formula; system; method; remark; result
bond-breaking step HCOOH* → HCOO* + H* on oxygen-precovered ruthenium (10-15), 8.9 O nm⁻²; lateral cell area: 1.35 nm²; rev-vdW-DF2; "this method missed its lab check on clean surfaces' barriers; the layer rearranges into a higher form than its reference, and a lower one may exist; the search may have missed a lower arrangement of the layer"; "intrinsic activation energy of the surface step, from the adsorbed reactant 0.92 eV; reverse reaction barrier with respect to separately adsorbed products 1.14 eV; ΔETS relative to the clean surface (gas-phase reference for both) 0.79 eV"
the reaction Ir(EtCp)(cod)* → Ir(EtCp)* + cod* on Ir(111) precovered with 5.6 CO per nm²; 1.61 nm² cell, cod: 1,5-cyclooctadiene; rev-vdW-DF2; "this method missed its lab check on clean surfaces' barriers; the barrier may be too high, as the path starts above the reactants' lowest state; DFT didn't follow the whole path"; "intrinsic activation energy of the surface step, from the adsorbed reactant 2.24 eV; apparent activation barrier, referenced to the gas-phase reactant 0.82 eV"
the reaction Rh(EtCp)(CO)2* → Rh(cyclo[C(CHCH3)CHCHCHCH])(CO)2* + H* on Rh(111) precovered with 7.6 CO per nm²; 1.57 nm² cell; r2SCAN+rVV10//rev-vdW-DF2; "the same calculation in rev-vdW-DF2 missed its lab check on clean surfaces' barriers; the slab's lower magnetic state isn't used"; "intrinsic activation energy of the surface step, from the adsorbed reactant 0.56 eV; ΔETS relative to the clean surface (gas-phase reference for both) 0.39 eV"
bond-breaking step CH3OH* → CH3O* + H* on chlorine-precovered molybdenum (110), 8.9 Cl nm⁻²; lateral cell area: 1.12 nm²; RPBE//rev-vdW-DF2; the reactant is unbound in this method, so this means little; intrinsic activation energy of the surface step, from the adsorbed reactant 1.56 eV
RuH(PF3)3* dissociation to Ru(PF3)3* + H* on the RuAl(110) surface exposing both Al and Ru; -; RPBE//rev-vdW-DF2; the saddle has no imaginary mode on a rigid slab; intrinsic activation energy of the surface step, from the adsorbed reactant 0.04 eV
NiSi(010) surface step CHCHNH(ad) → CHCHN(ad) + H(ad) (Ni/Si-terminated, cell edges b < a < c); -; RPBE//rev-vdW-DF2; -; intrinsic activation energy of the surface step, from the adsorbed reactant 1.23 eV
surface reaction Si2Cl6* → SiCl2SiCl3* + Cl* on silicon-terminated CoSi2(111) precovered with 3.4 acac/nm²; 1.49 nm² cell, acac: acetylacetonate; r2SCAN+rVV10//rev-vdW-DF2; "the same calculation in rev-vdW-DF2 missed its lab check on clean surfaces' barriers; the surface itself rearranges; the layer rearranges into a lower form than its reference; the layer has a lower arrangement that the search missed; counts from the reactant's rearranged layer; the top may be too high, as its layer is in a higher form than the reactant's; the barrier may be too low, as DFT didn't follow the whole path"; intrinsic activation energy of the surface step, from the adsorbed reactant 2.00 eV
reaction Cu(Cp)* → Cu* + (Cp)* on Al/Cu-terminated η2-CuAl(001) (axes b < c < a); -; optB88-vdW//rev-vdW-DF2; the same calculation in rev-vdW-DF2 missed its lab check; intrinsic activation energy of the surface step, from the adsorbed reactant 0.34 eV
elementary step AlClI2* + * → AlI2* + Cl* on NiAl(100) with Al termination; -; optB88-vdW//rev-vdW-DF2; the same calculation in rev-vdW-DF2 missed its lab check; "intrinsic activation energy of the surface step, from the adsorbed reactant 0.29 eV; apparent activation barrier, referenced to the gas-phase reactant -2.82 eV"
reaction Ti(N(CH3)2)2Cl2* → Ti(N(CH3)2)Cl2* + N(CH3)2* on Si-terminated C54-TiSi2(111) precovered with 17.6 Ti per nm²; lateral cell area: 1.36 nm²; RPBE//rev-vdW-DF2; "the program warned about an electronic state; an adsorbed state may be short-lived; it may split as it lands"; intrinsic activation energy of the surface step, from the adsorbed reactant 0.09 eV
reaction AlH(iPr-amd)* → AlH* + iPr-amd* on Al/Cu-terminated θ-CuAl2(101); iPr-amd: N,N'-diisopropylacetamidinate; optB88-vdW//rev-vdW-DF2; the same calculation in rev-vdW-DF2 missed its lab check; intrinsic activation energy of the surface step, from the adsorbed reactant 0.80 eV